Calculated properties

| compound | space group | method | modulus of rigidity [GPa] | Young modulus [GPa] |
|---|---|---|---|---|
| orthorhombic CdGaSbTe | I2<sub>1</sub>2<sub>1</sub>2<sub>1</sub> | r2SCAN+rVV10 | 21 | 55 |
| rhombohedral Li<sub>2</sub>Pd<sub>3</sub>Sn<sub>2</sub> | R3m | r2SCAN+rVV10 | 41 | 108 |
| rhombohedral KCd(NO<sub>2</sub>)<sub>3</sub> | R3 | r2SCAN+rVV10 | 15 | 39 |
| hexagonal ZrCoIn | P-62m | r2SCAN+rVV10 | 62 | 161 |
| monoclinic KLiZnP<sub>2</sub>O<sub>7</sub> | P2<sub>1</sub>/c | DFT-r2SCAN | 22 | 57 |
| Sr3SmRhO6 | R-3c | DFT-r2SCAN | 63 | 160 |
| monoclinic Rb<sub>2</sub>Hf<sub>3</sub>Te<sub>6</sub> | C2/m | DFT-PBEsol | 17 | 44 |
| tetragonal Ni<sub>4</sub>FeS<sub>4</sub> | I-42m | DFT-r2SCAN | 41 | 106 |
| orthorhombic Sr<sub>2</sub>Zn<sub>3</sub> | Immm | DFT-r2SCAN | 12 | 31 |
| hexagonal Pr<sub>2</sub>Co<sub>2</sub>I | P6<sub>3</sub>/mmc | DFT-r2SCAN | 27 | 69 |
| monoclinic SrSiN<sub>2</sub> | P2<sub>1</sub>/c | r2SCAN+rVV10 | 39 | 104 |
| tetragonal Li<sub>2</sub>Ti<sub>2</sub>Sb<sub>2</sub>O | I4/mmm | r2SCAN+rVV10 | 35 | 88 |
| orthorhombic ZrIrZn | Cmcm | DFT-r2SCAN | 73 | 191 |
| tetragonal Ca<sub>2</sub>Pd<sub>3</sub>Sb<sub>4</sub> | I4/mmm | DFT-r2SCAN | 20 | 53 |
| tetragonal ZrCo<sub>2</sub>Si<sub>2</sub> | I4/mmm | DFT-PBEsol | 119 | 299 |
| rhombohedral CaBi<sub>2</sub>Te<sub>4</sub> | R-3m | DFT-r2SCAN | 14 | 34 |
| triclinic Ni<sub>7</sub>Pt<sub>4</sub> | P-1 | DFT-r2SCAN | 88 | 231 |
| Mg6SeS5 | C2/m | DFT-r2SCAN | 55 | 134 |
| tetragonal ScZnAl<sub>2</sub> | P4/mmm | DFT-r2SCAN | 76 | 178 |
| rhombohedral bismuth arsenide | R3m | r2SCAN+D4 | 25 | 63 |
| triclinic Sr<sub>8</sub>Y<sub>3</sub>Cu<sub>8</sub>Nb<sub>4</sub>O<sub>29</sub>(BO<sub>3</sub>) | P1 | r2SCAN+U | 58 | 151 |
| hexagonal CaZnSn | P6<sub>3</sub>/mmc | r2SCAN+rVV10 | 37 | 88 |
| Ag7CuCr8Zr8S32 | Fmm2 | DFT-r2SCAN | 28 | 74 |
| tetragonal LuY<sub>2</sub>O<sub>2</sub>Se<sub>2</sub>Br | I4mm | DFT-r2SCAN | 36 | 92 |
| orthorhombic Fe<sub>5</sub>Ni | Cmmm | DFT-r2SCAN | 78 | 205 |
| monoclinic InCrCl<sub>6</sub> | C2 | r2SCAN+rVV10 | 11 | 28 |
| cubic ordered Ta<sub>0.5</sub>Nb<sub>0.5</sub>Tc | Fm-3m | DFT-r2SCAN | 129 | 333 |
| AgAlSnS4 | P4322 | DFT-r2SCAN | 30 | 79 |
| monoclinic Mg<sub>8</sub>Al | C2/m | r2SCAN+rVV10 | 18 | 48 |
| tetragonal Fe<sub>47</sub>NiGe<sub>16</sub> | I4/mmm | DFT-r2SCAN | 73 | 191 |
| ZrTi2Ge | P42/n | r2SCAN+rVV10 | 63 | 160 |
| orthorhombic MnZr<sub>2</sub>N<sub>3</sub> | Immm | DFT-r2SCAN | 141 | 356 |